{"compound": "a-InGaZnO (In:Ga:Zn = 1:4:1)", "system": "O atom (neighbours Ga at 1.85 Å (which has 4 O), Ga at 1.86 Å (4 O), Ga at 1.97 Å (5 O)), defect-free, quenched sample 2, 1 eV broadening, energy scale calibrated to ZnO's measured peak", "method": "r2SCAN with half a core hole", "remark": "such values missed their lab check; a learned potential made the glass", "onset of the O K-edge absorption (where the cross-section reaches 0.25 Mb) [eV]": 532.44, "centroid of the O K-edge absorption (over 528 to 548 eV) [eV]": 539.40, "peak energy of the O K-edge absorption (1st of 3 peaks) [eV]": 535.1, "peak energy of the O K-edge absorption (2nd of 3 peaks) [eV]": 539.0, "peak energy of the O K-edge absorption (3rd of 3 peaks) [eV]": 541.1}
{"compound": "a-Ga-Zn-O (cation ratio Ga:Zn = 1:5)", "system": "mean spectrum of 8 random O atoms, defect-free, quenched sample 7, 1 eV broadening, energy scale calibrated to ZnO's measured peak", "method": "r2SCAN with half a core hole", "remark": "such values missed their lab check; a learned potential made the glass", "onset of the O K-edge absorption (where the cross-section reaches 0.25 Mb) [eV]": 531.90, "centroid of the O K-edge absorption (over 528 to 548 eV) [eV]": 538.97, "peak energy of the O K-edge absorption (1st of 2 peaks) [eV]": 537.5, "peak energy of the O K-edge absorption (2nd of 2 peaks) [eV]": 545.1}